First-principles data

compound; theory; remark; ΔE_rxn (species adsorbed separately) [eV]
the reaction SiOH* → OH* + Si* on Ru(10-15); optB88-vdW//rev-vdW-DF2; not checked against measurements; -0.01